Computed values

B3LYP run on Ba7MgTa16O48 in Cm finished: optical permittivity ε_opt = 3.49
r2SCAN run on Mg2SrO3 in Immm, No. 71 finished: optical permittivity ε_opt = 3.27, min ω_opt(Γ) = 113 cm⁻¹, top of the phonon spectrum at Γ with the LO–TO correction applied = 679 cm⁻¹
HSE06 run on lanthanum yttrium oxide (LaYO3) in Ibca, No. 73 finished: optical permittivity ε_opt = 3.63, min ω_opt(Γ) = 74 cm⁻¹, top of the phonon spectrum at Γ with the LO–TO correction applied = 599 cm⁻¹
HSE06 run on B-niobium pentoxide finished: optical permittivity ε_opt = 5.08, min ω_opt(Γ) = 101 cm⁻¹, top of the phonon spectrum at Γ with the LO–TO correction applied = 1006 cm⁻¹
r2SCAN run on PbHfB2O6 in R-3, No. 148 finished: optical permittivity ε_opt = 3.86, min ω_opt(Γ) = 71 cm⁻¹, top of the phonon spectrum at Γ with the LO–TO correction applied = 1373 cm⁻¹
HSE06 run on SnHfO3 in Pbam, No. 55 finished: optical permittivity ε_opt = 5.15, min ω_opt(Γ) = 35 cm⁻¹, top of the phonon spectrum at Γ with the LO–TO correction applied = 802 cm⁻¹
r2SCAN run on CdIn2GeN4 in Pmn21 finished: optical permittivity ε_opt = 7.20, min ω_opt(Γ) = 86 cm⁻¹, top of the phonon spectrum at Γ with the LO–TO correction applied = 724 cm⁻¹
HSE06 run on strontium monofluorophosphate (SrPO3F) in P2_1/c, No. 14 finished: optical permittivity ε_opt = 2.41, min ω_opt(Γ) = 76 cm⁻¹, top of the phonon spectrum at Γ with the LO–TO correction applied = 1272 cm⁻¹